RPBE on rescaled r²SCAN geometries predicts that (111) cleavage through a layer of substitutional Ta on Cu sites in Cu (copper) (Fm-3m, No. 225) (4.52 Ta per nm² or 1 per 4 primitive cells of the plane, neutral cell, cut between atomic planes 2.06 Å apart) (remark: not checked against measurements) has an energy per unit cross-sectional area to cleave into two relaxed surfaces of 2.45 J m-2. r²SCAN+rVV10 on rescaled rev-vdW-DF2 geometries gives W(110) with one top-layer W atom replaced by Ru (remark: the same calculation in rev-vdW-DF2 missed its lab check on pure metals) a Ru-for-W substitution energy vs. solid ruthenium and tungsten of -0.12 eV and a ΔE_seg (this site minus the equivalent site at 4.4 Å depth) of -0.96 eV. harmonic transition-state theory on r²SCAN+rVV10//rev-vdW-DF2 predicts that the reaction Ti(CH3CH(CH2)CH3)F3* + H* → TiF3* + CH3CH(CH3)CH3* on Al-terminated γ-TiAl(110) (remark: the same calculation in rev-vdW-DF2 missed its lab check on barriers; the energy of spin polarization is rev-vdW-DF2's; a much lower path may exist; the slab's lower magnetic state isn't used) has a log10 of the reverse rate coefficient in s⁻¹ per surface site at 300 °C, for unit coverages of the reacting species of 6.2. PBEsol ΔSCF on r²SCAN+rVV10 geometries predicts that an N atom (in C4H12N2Zr; bonded to 2 C and Zr; one of 2 alike) of the adsorbed product of the step O-H* + O-Zr(NMe2)3* → (O)2Zr(NMe2)2* + HNMe2 (earlier: Zr(NMe2)4 binds at O-H and loses NMe2 as HNMe2) on am-SiO2 with a surface OH concentration of 4.1 per nm² (coverage 0.69 per nm²) (remark: not checked against measurements; one small patch, and a learned potential made the glass; the surface is metastable, as it has a lower form; the product may have lower forms) has a N 1s binding energy shift with respect to N bound to 2 C and one Zr in gas-phase TDMAZr of 0.58 eV. rev-vdW-DF2 predicts that solid Ni(C4H10O2PS2)2 (C4H10O2PS2 has SMILES CCOP(=S)([S-])OCC) (molecular crystal, space group P21/c, 2 formula units per primitive cell) has a dens. of 1.660 g/cc, a length of the unique-axis lattice vector of 9.917 angstrom and a lowest zone-centre optical phonon wavenumber of 30 cm^-1. r²SCAN+rVV10 on rescaled rev-vdW-DF2 geometries gives Mo_Si in MoSi2(112) (tetragonal phase, Si termination, depth 0.5 Å) (remark: the same calculation in rev-vdW-DF2 missed its lab check on pure metals; metastable, as a structure with a displaced host atom lies lower) a Mo-for-Si substitution energy vs. solid molybdenum and silicon of 1.86 eV and a ΔE_seg (this site minus the equivalent site at 4.4 Å depth) of -0.59 eV. transition-state theory on ωB97M(2)//PBE0-D3(BJ) predicts that the gas-phase reaction TaCl4(NHiPr) → TaHCl4 + HN=CMe2 (remark: not checked against measurements; the saddle lies below the separated products) has a log10 of the high-pressure-limit rate constant in s⁻¹ at 200 °C of -4.5, a log10 of the high-pressure-limit rate constant in s⁻¹ at 300 °C of -1.4 and a log10 of the high-pressure-limit rate constant in s⁻¹ at 400 °C of 0.8. B2GP-PLYP-D3(BJ)//ωB97X-D3(BJ) predicts that the gas-phase dissociation RhCp(CO)(OH2) → Rh(CO)(OH2) + Cp (remark: not checked against measurements) has a bond strength (BDE, 0 K) of 3.04 eV. DD-PBE0 gives fluorine incorporated in place of oxygen in the amorphous InGaZnO4 network (at an O site originally bonded to Ga at 1.86 Å, Ga at 1.90 Å, Zn at 2.06 Å, In at 2.29 Å) (remark: a learned potential made the glass; not checked against measurements; one site in one model; the ion has left its site, so it's more like an interstitial near a neutral vacancy) a charge-state transition level (+/-) under the CBM of -0.25 eV. DD-RSH-CAM gives B_O in ferroelectric orthorhombic hafnia (on the 4a site with 3 Hf + 1 O neighbours at a mean 2.21 Å) a shortest B–Hf bond length, q = -3 of 2.12 angstrom and a B displacement from the ideal lattice site, charge state -3 of 0.38 angstrom. PBEsol ΔSCF on r²SCAN+rVV10 geometries gives a surface Ta atom (bonded to H and 5 N, and to Si of the adsorbate; 0.4 Å below the adsorbate-free surface's top heavy atom) beside reacted SiH3(NiPr2) (split into C6H16NSi (on N and Ta) and H (on Ta)) on adsorbate-free cubic-phase TaN(100) with structural distortion (coverage 0.65 per nm²) (remark: its lab check passed, but had no case like this; the thin slab distorts; the surface is metastable, as it has a lower form; the slab is probably too thin, so it may be 0.4 eV off; its calibration, in a metal, may not carry over; other products may be lower) a Ta 4f7/2 core-level binding energy (CLBE, Fermi-level reference, aligned to one measured peak) of 23.47 eV. ωB97M-V/SMD//B3LYP-D4 gives the reaction Si(SiH3)2F-SiH3 + HF2⁻ (Si-Si cleavage, aqueous, Si cluster model) (3 further explicit waters, etchant at 1 mol/L, associative path) (remark: this method missed its lab check; no saddle was found, so a constrained structure stands in for it) a G_rel of the 1st TS (forming Si–F bond, 25 °C, zero at separated reactants) of 42.6 kJ/mol. r²SCAN+rVV10 gives the band of the umbrella of CH3 bonded to Ge (one mode per cell) at the reacting site after the step SiH3CH3(g) → SiH3* + CH3* (at the two atoms of one dimer (bare Ge and bare Ge)) on Si(001)-(2×1) surface terminated with hydrogen except at the reaction site (2.4 nm² cell) (remark: not checked against measurements; this method's intensities are noisy on Si and Ge, and weak ones by twofold or more; the product may have lower forms) an out-of-plane IR intensity per cell of 1.8 km/mol. rev-vdW-DF2 gives the elementary step MoO2F2* → MoO2F* + F* on B-covered Mo(110) with 23.2 preadsorbed B atoms per nm² (1.12 nm² cell) (remark: this method missed its lab check on clean surfaces' barriers; it binds differently on the clean surface) a ΔΔE_TS (covered − clean, each vs. gas phase) of 3.48 eV. PBE0-D3(BJ)/SMD//B3LYP-D4 gives the aqueous cleavage of the Si-Si bond of SiH(NH2)2-SiH3 (a cluster model of silicon-rich nitride) by OH⁻ (3 further explicit waters, etchant at 1 mol/L, associative path) (remark: this method missed its lab check; the change with temperature is unreliable) a lg(k/s⁻¹) per bond from Eyring theory at 80 °C and c(etchant) = 1 mol/L of 4.5. transition-state theory on optB88-vdW//r²SCAN+rVV10 predicts that the reaction TiBr4 → TiBr3* + Br* on pristine Ru(0001) (1.01 nm² cell, gas at 10 Pa) (remark: r2SCAN+rVV10 missed its lab check on sticking probabilities; a higher saddle may lie on the way; other bonds change too; the adsorbed molecule has a nearly broken bond; the product can fall back, so it assumes a further step that takes 1 s) has a log10(net TOF / s⁻¹) at 150 °C, without competing reactions of 2.4, a log10(net TOF / s⁻¹) at 250 °C, without competing reactions of 2.0, a log10(net TOF / s⁻¹) at 350 °C, without competing reactions of 1.6 and a log10(net TOF / s⁻¹) at 450 °C, without competing reactions of 1.4. LAK on r²SCAN geometries predicts that an In atom (neighbours O at 2.03, 2.13, 2.16 and 2.54 Å; nearest metal Zn at 3.02 Å; 1.86 Å from the defect) with the most spin in its sphere at an O vacancy (charge +1; the missing O was bonded to 4 In; nearest metals In at 1.9 Å, In at 2.0 Å, In at 2.5 Å, Zn at 2.9 Å and In at 3.0 Å) in In-Zn-O in the amorphous phase (In:Zn at. ratio 1:2) (remark: not checked against measurements; a learned potential made the glass; it may ionize in a larger cell; the isotropic part lacks core polarization; this form is never the stable one in HSE06) has an isotropic hyperfine interaction with the indium-115 nucleus of 2660 MHz, a smallest-magnitude principal value of the ¹¹⁵In hyperfine tensor of 2590 MHz, a principal value of A(¹¹⁵In) with the second-largest magnitude of 2591 MHz and a largest-magnitude eigenvalue of the In-115 hyperfine matrix of 2799 MHz. ωB97X-D3(BJ) gives gaseous BClI⁻ (singlet, anion of: chloroiodoboron) a B Hirshfeld charge of -0.29 e, a Cl Hirshfeld charge of -0.26 e and an I Hirshfeld charge of -0.45 e. HSE06 predicts that oxygen vacancy (V_O) close to the interface between amorphous SiO2 and amorphous InGaZnO4 (model 2) (1.2 Å into the amorphous InGaZnO4 from interface 1, at a site bonded to 1 In + 2 Zn) (remark: one site in one model; this method missed its lab check) has an isotropic Zn-67 hyperfine coupling constant of the atom with the largest spin density, charge state +1 of 386.2 MHz. ωB97X-D3(BJ) predicts that the reactant-side complex (gas-phase ligand exchange, SiH(CH3)3 + BH3 → SiH2(CH3)2 + BH2CH3) (singlet) has a distance between the B and C atoms that become bonded in the reaction of 3.17 angstrom and a Mayer bond order of the B–C bond formed in the reaction of 0.00. RPBE//r²SCAN+rVV10 gives the reaction C-H* + SiMe3(NMe2) → C-SiMe3* + HNMe2 (ligand exchange on a hydrogen-ended surface) on diamond(111), with one H on each top C atom (0.88 nm² cell) (remark: not checked against measurements) a ΔE_ads before reaction (negative if bound) of 0.27 eV, a reaction energy from separated reactants to separated products of 2.17 eV, an E_rxn with the gaseous product still adsorbed, relative to the separated reactants of 2.31 eV and an energy cost of desorbing the gaseous product from the surface of -0.13 eV. r²SCAN gives an O atom (of a hydroxyl; neighbours Zn at 2.08 Å (which has 5 O), Zn at 2.15 Å (5 O), In at 2.32 Å (6 O); H at 0.966 Å; 0.97 Å from the defect) at interstitial H (charge +1; as a hydroxyl; nearest metals Zn at 2.5 Å, Zn at 2.5 Å, Zn at 2.5 Å, In at 2.6 Å and Zn at 3.1 Å) in In-Ga-Zn oxide (amorphous, 1:3:6 metal atomic ratio) (remark: such values missed their lab check; a learned potential made the glass) a ¹⁷O quadrupole coupling C_Q (eQV_zz/h) of -5.86 MHz and an EFG asymmetry parameter η of 0.61. HSE06 + Boltzmann transport with a constant mean free path gives MoIr3 (P63/mmc) (r2SCAN structure) (remark: not checked against measurements) a transverse ordinary magnetoresistance Δρ/ρ0 (three-axis mean, B × mean free path = 100 T·nm) of 0.82 %, a transverse ordinary magnetoresistance Δρ/ρ0 (three-axis mean, B × mean free path = 1000 T·nm) of 28 %, an orbital contribution to the longitudinal magnetoresistance at Bλ = 100 T nm, averaged over x, y and z of 0.20 % and an orbital contribution to the longitudinal magnetoresistance at Bλ = 1000 T nm, averaged over x, y and z of 4.7 %. r²SCAN predicts that S diffusion along the Σ11 (113)[1-10] symmetric tilt grain boundary in fcc Rh (remark: this method missed its lab check) has a segregation energy relative to the most stable site in bulk Rh (negative = favourable) of -0.64 eV.